Computed values

fluorinated monoclinic ZrO2(-111), with 18.0 F per nm², reaction Zr* + F* + Hacnac(g) → Zr(acnac)* + HF(g) (acnac = 4-iminopent-2-en-2-olate) at a top Zr atom (originally bonded to 6 F; already out on the surface, 6.4 Å from its lattice site), in a rebuilt form of the surface, 1.33 nm² cell / RPBE//r2SCAN+rVV10 (remark: not checked against measurements; includes a rearrangement of the surface; the surface has many rebuilt forms, and lower ones may exist; the surface is metastable, as it has a lower form) / ligand-uptake reaction energy: 0.60 eV